Calculated properties

1. Cr3Si-type Nb3Pt: PBEsol computed electronic band gap 0.00 eV [measured: band gap 0 eV (A15, a metal, no gap)]